Simulation summary

Mn-for-Si substitution at the Σ11 (113)[1-10] symmetric tilt grain boundary in cubic fluorite-type NiSi2, substituting for Si on the boundary plane, one solute atom per 0.72 nm² / r2SCAN meta-GGA (remark: not checked against measurements) / segregation energy from a substitutional site in bulk NiSi2 (negative if bound) -0.43 eV
Mo(100) surface carrying 7.6 adsorbed hydrogen atoms per nm², with no termination before adsorption, removal of one surface atom as Mo(g), 0.79 nm² cell / rev-vdW-DF2//r2SCAN+rVV10 (remark: not checked against measurements; an upper bound; r2SCAN+rVV10's magnetism here may be an artefact) / removal energy (at the easiest site found, with any ligands taken from the surface) 7.09 eV
gas-phase ligand-exchange intermediate (reactants HfHI3 + BH3, products HfH2I2 + BH2I), singlet, with both the old and the new bonds / PW6B95-D3(BJ)//ωB97X-D3(BJ) (remark: not checked against measurements) / enthalpy at 298 K relative to the separated reactants -108.5 kJ/mol
amorphous In-Zn-O with In:Zn = 2:1, O atom (bonded to 3 In and 1 Zn; 3.17 Å from the defect) at interstitial H (charge -1; as H on metal; nearest metals In at 1.9 Å, In at 1.9 Å, In at 2.5 Å, In at 3.1 Å and In at 3.4 Å) / r2SCAN meta-GGA (remark: not checked against measurements; a learned potential made the glass; the structure isn't a minimum in HSE06; usually not the lowest form at this charge; includes a lasting rearrangement of the glass; without the cell's charged background, about 0.2 eV higher per unit of positive charge; with the core hole its sign may differ) / initial-state O 1s binding-energy shift (relative to its element's mean in the defect-free film) 0.43 eV / initial-state O 1s binding-energy shift (relative to the same atom without the defect) 0.15 eV
diamond cubic silicon, Se_Si–Au_Si complex, net spin 2 μB at charge +1 and 1 μB at charge 0 / r2SCAN meta-GGA (remark: the spin is unsure; such values missed their lab check) / relaxation energy (charge +1, from the geometry of charge 0) 0.14 eV / Huang Rhys factor (charge +1, from the geometry of charge 0) 9.7 / effective phonon energy (charge +1, along the +1/0 configuration coordinate) 15 meV / relaxation energy (charge 0, from the geometry of charge +1) 0.11 eV / Huang Rhys factor (charge 0, from the geometry of charge +1) 7.9 / effective phonon energy (charge 0, along the +1/0 configuration coordinate) 14 meV
bare monoclinic HfO2(001), surface O atom (bonded to 2 Hf, and to Zr of the adsorbate; 0.2 Å above the adsorbate-free surface's top heavy atom) beside intact adsorbed ZrCl4, coverage 0.95 per nm² / HSE06 ΔSCF on r2SCAN+rVV10 geometries (remark: its lab check passed, but had no case like this; the surface is metastable, as it has a lower form; partly dissociated, with a bond stretched by over 18%; a bond of the surface opens) / core-level O 1s binding energy (from the vacuum level of the adsorbate-free surface, calibrated to one measured line) 536.11 eV / core-level O 1s binding-energy shift (relative to the substrate's own line) 0.07 eV
cubic yttria, H_i–Si_Y complex, charge +1, spin 1/2, on the Y site with 6 O at a mean 2.28 Å, about C1 symmetry, nucleus: Si with 3 O at 1.66 to 1.67 Å, part of the defect and with the most spin / DD-PBE0 on HSE06 geometries (remark: this charge is never the stable one; the isotropic part lacks core polarization) / isotropic ²⁹Si hyperfine coupling a -868 MHz / axial ²⁹Si hyperfine coupling b (A∥ = a + 2b) -49.3 MHz
wurtzite ZnO in P63mc, Na on Zn's site next to interstitial Li, charge 0, atom: Na with 4 O at 2.13 to 2.26 Å and 1 Li at 2.41 Å, part of the defect / PBEsol ΔSCF on r2SCAN geometries (remark: such values missed their lab check, which had only other elements) / core-level Na 1s binding-energy shift (relative to Na on Zn's site at charge -1) 0.77 eV
one N2 molecule on free-standing monolayer 1H-MoS2 with a vacancy of one Mo and all its six S neighbours, chemisorbed / HSE06-D3(BJ) on r2SCAN+rVV10 geometries (remark: one such state, which may not be the lowest) / size of the largest atomic moment that opposes the main one (in its PAW sphere) 0.89 μB / size of the largest atomic moment (in its PAW sphere) 1.05 μB / calculated gap between the filled and empty levels at Γ (in a periodic sheet of 74 atoms) 0.89 eV
gaseous AlH(nPr), name: hydrido(propyl)aluminium / binary-encounter-Bethe (BEB) theory on G0W0 levels//ωB97X-D3(BJ) (remark: not checked against measurements) / total electron-impact ionization cross section at 50 eV 12.9 Å² / total electron-impact ionization cross section at 70 eV 13.1 Å² / total electron-impact ionization cross section at 100 eV 12.4 Å² / total electron-impact ionization cross section at 200 eV 9.37 Å² / total electron-impact ionization cross section at 500 eV 5.30 Å² / total electron-impact ionization cross section at 1000 eV 3.17 Å²
(0001)-oriented hexagonal La2O3 with a hydroxylated surface carrying 10.0 OH sites per nm², surface O atom (bonded to H and 2 La, and to Ta of the adsorbate; donating an H bond to O; 0.1 Å below the adsorbate-free surface's top heavy atom) beside the adsorbed product of the step O-H* + O-Ta(NMe2)4* → (O)2Ta(NMe2)3* + HNMe2 (earlier: Ta(NMe2)5 binds at O-H and loses NMe2 as HNMe2), coverage 0.83 per nm² / r2SCAN+rVV10 (remark: one of several forms of this termination; the surface is metastable, as it has a lower form; the product may have lower forms) / bond length O-H 0.96 Å / shortest bond length O-La 2.48 Å / longest bond length O-La 2.57 Å / bond length O-Ta (to the adsorbate) 2.18 Å / hydrogen-bond length from H to its acceptor (donated to O) 2.22 Å
Si dangling bond with one back bond each to Ge, O and Si near the SiO2/Si0.5Ge0.5(001) interface (Si0.5Ge0.5 strained to Si), 0.7 Å into the Si0.5Ge0.5 from interface 2, total charge 0, reaction: Si• + HF → Si-F + H / RPBE (remark: one path at one site in one model; the released atom ends up bonded, not free; an end point may not be fully relaxed; the path dips below its end; not checked against measurements) / energy of the final state relative to the neutral dangling bond alone and HF in the gas -0.12 eV